First-principles data

beta′-As2Te3; the single-layer tool (HSE06, on r2SCAN+D4's structure); band gap of a free layer in HSE06: 1.15 eV
Tl2Ge6S7 [Cm]; DFT-HSE06; band gap of a free layer in HSE06: 0.58 eV
MgBi2O6 [P-31m]; the single-layer tool (HSE06, on r2SCAN+rVV10's structure); band gap of a free layer in HSE06: 2.93 eV
SrPb4Bi5Cu5O10Se5 [P4/n]; the single-layer tool (HSE06, on r2SCAN+rVV10's structure); band gap of a free layer in HSE06: 1.11 eV
HfPbN2 [P-3m1]; DFT-HSE06; band gap of a free layer in HSE06: 1.75 eV
Ba3Ge2Bi3O3H3 [C2/m]; the single-layer tool (HSE06, on r2SCAN+rVV10's structure); band gap of a free layer in HSE06: 0.15 eV
Ga2Se5 [C2/m]; DFT-HSE06; band gap of a free layer in HSE06: 2.26 eV